DFT results

| Crystal | System | Method | Remark | Result |
|---|---|---|---|---|
| zincite (zinc oxide) | N interstitial, charge state +1, S = 1, approximately Cs symmetry | DD-PBE0 on HSE06 geometries | - | total spin-up minus spin-down population of the N atoms 1.15 electrons; total spin-up minus spin-down population of the O atoms 0.71 electrons; total spin-up minus spin-down population of the Zn atoms 0.14 electrons |
| amorphous In-Zn-O with In:Zn = 1:5 | O atom (bonded to 1 In and 3 Zn; 3.20 Å from the defect) at an O vacancy (charge 0; the missing O was bonded to 3 In; nearest metals In at 1.8 Å, In at 1.9 Å, In at 2.3 Å, Zn at 3.1 Å and Zn at 3.2 Å) | LAK on r²SCAN geometries | such values missed their lab check; a learned potential made the glass | ¹⁷O quadrupole coupling constant (C_Q) 1.83 MHz |
| reaction Ru(Cp)* + O* → Ru(cyclo[CCHCHCHCH])* + OH* on Ru(10-11) | - | optB88-vdW//rev-vdW-DF2 | the same calculation in rev-vdW-DF2 missed its lab check | reaction barrier referenced to the separately adsorbed reactants 1.69 eV |
| a free-standing (001) film of 6 cation layers cut from monoclinic (P21/c) HfO2 | in-plane lattice relaxed, with areas as cut, bare | HSE06 on r²SCAN+rVV10 geometries | not checked against measurements; the k-mesh can miss a band edge | IP (average of both sides) 8.65 eV; EA (average of both surfaces) 2.92 eV; calculated band gap Eg (counting any surface states) 5.73 eV |
| amorphous Al2O3 with 7.2 OH per nm² | reaction O-H* + AlMe2(OiPr) → O-AlMe(OiPr)* + CH4 (AlMe2(OiPr) = isopropoxodimethylaluminium) at a full inhibitor layer of bis(dimethylamino)dimethylsilane (bound by SiMe2(NMe2)2 + H* → SiC4H12N* + C2H7N; 1.8 per nm²), less one molecule per cell,, 1.11 nm² cell, gas at 10 Pa | transition-state theory on optB88-vdW//r²SCAN+rVV10 | not checked against measurements; one patch of a glass that a learned potential made; the slab has a lower form; with estimated vibrations | common logarithm of the net per-site reaction rate in s⁻¹ at 150 °C, competition from other reactions ignored 4.4; common logarithm of the net per-site reaction rate in s⁻¹ at 250 °C, competition from other reactions ignored 4.3; common logarithm of the net per-site reaction rate in s⁻¹ at 350 °C, competition from other reactions ignored 4.3 |
| product complex for the gas-phase ligand-exchange reaction InF3 + AlH3 → InHF2 + AlH2F | multiplicity = 1 | ωB97X-D3(BJ) | - | Al–F distance (bond formed in the reaction) 1.66 angstrom; Mayer bond order (MBO) of the Al–F bond created during the reaction 1.09 |
| gas-phase dissociation ZrCpBr⁻ → ZrCp⁻ + Br | - | ωB97M-V//ωB97X-D3(BJ) | not checked against measurements; a ground state's spin is unsure; spin-contaminated | ΔE_diss(0 K) 5.03 eV |
| the gas-phase dissociative electron attachment e⁻ + TaCl3(OiPr) → TaCl3⁻ + OiPr | - | PBE0-D3(BJ)//ωB97X-D3(BJ) | not checked against measurements; a ground state's spin is unsure | 0 K thermochemical threshold energy 3.16 eV |
| single Pt adatom on freestanding graphene with a divacancy passivated by 4 H atoms, one per edge atom | - | HSE06+rVV10 on r²SCAN+rVV10 geometries | not checked against measurements; the highest hop lies on one face, not in the crossing; a lower state that displaces an atom of the sheet isn't counted | through-sheet diffusion barrier from the deepest site 1.31 eV |
| pristine TiN(100) | reaction MoO2Cl2 → MoO2Cl* + Cl* at a full inhibitor layer of butylphosphonic acid (bound by BuPO3H2 → PC4H10O3* + ½ H2; 5.6 per nm²), less one molecule per cell,, 1.78 nm² supercell | r²SCAN+rVV10 | - | Bader partial charge on the reacting Ti atom in the transition-state structure 1.94 e; Bader partial charge on the reacting Mo atom in the transition-state structure 2.23 e; Bader partial charge on the reacting Cl atom in the transition-state structure -0.69 e |
| low-density a-InGaZnO4 model with ρ = 4.75 g·cm⁻³ | O atom (bonded to 1 Ga and 2 Zn; to 2 Ga and 2 Zn without the defect; 2.38 Å from the defect) at an O vacancy (charge +2; the missing O was bonded to 1 In, 1 Ga and 1 Zn; nearest metals In at 2.4 Å, Zn at 2.5 Å, Ga at 3.0 Å, Ga at 3.4 Å and Zn at 3.8 Å) | r2SCAN | not checked against measurements; a learned potential made the glass; includes a lasting rearrangement of the glass; without the cell's charged background, about 0.2 eV higher per unit of positive charge; with the core hole its sign may differ | O 1s binding energy shift in the initial-state approximation, relative to the O mean in the pristine film -0.19 eV; initial-state chemical shift of the O 1s XPS binding energy from the same atom's defect-free value -0.26 eV |
| cyclo[C(CHCH)CCHCHCH]_ads → cyclo[C(CHC)CCHCHCH]_ads + H_ads at the rhodium (211) surface | - | RPBE//rev-vdW-DF2 | not checked against measurements | surface reaction energy ΔE, each adsorbate in its own cell -0.14 eV |